Simulation summary

At the r2SCAN level, YScF6 (Fm-3m) shows a computed electronic band gap of 7.6 eV. At the HSE06 level, MgHg3Te4 (No. 38) (lattice fixed to that of CdHg3Te4) shows a computed electronic band gap of 0.5 eV. According to HSE06, Ga4AsBi3 (No. 215) has a computed electronic band gap of 0.0 eV. According to LDA, YFI2 (No. 194) has a computed electronic band gap of 2.3 eV.